Calculated properties

monoclinic Sn2Ni2Ca in P2_1/m by PBE -> bulk modulus K 78 GPa
hexagonal AlMgSr in P-62m by r2SCAN -> density 2.65 g/cm3, cohesion energy 2.49 eV atom⁻¹, density of states at the Fermi energy 0.73 per eV per atom
Pt5Sn2 in P4/mmm by PBE -> elastic shear modulus 59 GPa, Young's modulus 158 GPa
tetragonal TlMg4As3 in P4/mmm by r2SCAN -> mean atomic volume 24.9 Å³ per atom
Na4CoO4F in C2/m by r2SCAN -> magnetic moment per atom 0.00 μ_B/atom
trigonal Rh4SbTe7 in P3m1 by optB86b-vdW -> formation energy per atom -0.35 eV atom⁻¹
rhombohedral TaInO3 in R-3 by r2SCAN+U -> formation energy per atom -2.52 eV atom⁻¹
rhombohedral HfZn2Ca2N4 in R-3m by PBEsol, Reuss's bound at 300 K -> Reuss-averaged bulk modulus at 300 K (PBEsol) 146.3 GPa